r2SCAN on r2SCAN+rVV10 geometries run on am-InGaZnO₄ with a surface OH concentration of 6.9 per nm², Cl atom (bonded to Hf; accepting an H bond from O; Cl-Hf 2.43 Å) of intact adsorbed HfCl4, 0.86 nm⁻² coverage (remark: one small patch, and a learned potential made the glass; the surface is metastable, as it has a lower form; a bond of the surface opens) finished: ground-state partial charge on Cl from Bader analysis = -0.68 e, net Bader charge of the core-ionized chlorine atom, core-hole charge included = 0.06 e, increase in the adsorbate's Bader electron population with the core hole (an overestimate of the charge transfer) = 0.21
RPBE//rev-vdW-DF2 run on the reaction CH3NHCHCH2* → CH3NHCCH2* + H* on Ru(0001) (remark: not checked against measurements) finished: reaction energy relative to isolated adsorbed species, without coadsorbate interactions = -0.28 eV
rev-vdW-DF2//r2SCAN+rVV10 run on initially bare α-quartz SiO2(0001), closed by siloxane bridges, after adsorbing 7.0 HF per nm², reaction HF(g) → HF(surface, split or whole), 1.44 nm² cell (remark: not checked against measurements; a rebuilt layer, which a real surface needn't reach) finished: integral reaction energy at this coverage, averaged from zero coverage = -1.13 eV, mean ΔE_rxn from 4.9 nm⁻² up to this coverage = -0.63 eV
PBEsol + Boltzmann transport with a constant relaxation time run on Zr2InC MAX phase (space group P63/mmc), r2SCAN structure (remark: the same calculation in r2SCAN missed its lab check on Hall coefficients for a constant mean free path; the mean Hall coefficient's sign depends on the scattering that is assumed; so anisotropic that a polycrystal's value can lie far from the mean) finished: ordinary Hall effect (OHE) coefficient in a weak a-axis magnetic field at 295 K (negative for electrons) = -1.83 ×10⁻¹⁰ m³/C, RH (ordinary, B → 0, B ∥ c, T = 295 K, negative if electron-like) = 2.81 ×10⁻¹⁰ m³/C, ordinary Hall effect (OHE) coefficient averaged over orientations at 295 K (weak field, negative for electrons) = -0.285 ×10⁻¹⁰ m³/C
HSE06 ΔSCF on r2SCAN+rVV10 geometries run on hydroxyl-terminated α-Al₂O₃(0001) at a bridging OH coverage of 15.3 nm⁻², surface O atom (bonded to H and 2 Al, and to Al of the adsorbate; donating 2 H bonds to O; 0.1 Å above the adsorbate-free surface's top heavy atom) beside intact adsorbed AlMe2(OiPr), 0.73 nm⁻² coverage (remark: its lab check passed, but had no case like this) finished: O 1s binding energy (referenced to the vacuum level of the adsorbate-free surface, calibrated to one measured line) = 536.37 eV, binding energy offset of the oxygen 1s photoemission peak from the substrate's own peak = 2.22 eV
HSE06 run on gallium(III) phosphide (GaP), pair made of a vacancy on the Ga sublattice and a vacancy on the P sublattice, charge -3, spin 1/2, about Cs symmetry, nucleus: P with 4 Ga at 2.35 to 2.41 Å, 2.41 Å from the atom with the most spin (remark: the isotropic part lacks core polarization) finished: ³¹P A-tensor principal component of least magnitude = 134 MHz, ³¹P A-tensor principal component of second-largest magnitude = 137 MHz, strongest principal phosphorus-31 hyperfine coupling = 179 MHz
transition-state theory on optB88-vdW//r2SCAN+rVV10 run on clean Mo(110), bis(ethylcyclopentadienyl)ruthenium adsorbed on a full inhibitor layer of bis(dimethylamino)dimethylsilane (bound by SiMe2(NMe2)2 → SiC6H17N2* + ½ H2; 2.0 per nm²), 1.54 nm² periodic slab model (remark: not checked against measurements; with estimated vibrations) finished: kB T² d ln k_des/dT for molecular desorption at 250 °C = 0.89 eV, decadic logarithm of the molecular desorption rate constant in s⁻¹ at 150 °C = 7.6, decadic logarithm of the molecular desorption rate constant in s⁻¹ at 250 °C = 9.7, decadic logarithm of the molecular desorption rate constant in s⁻¹ at 350 °C = 11.0
PBEsol run on wz-GaN with a cation-site B concentration of 4.17%, (0001) film, -1% biaxial strain, one Ga₄₆B₂N₄₈ SQS (remark: not checked against measurements) finished: vL along c at constant D = 8.21 km s⁻¹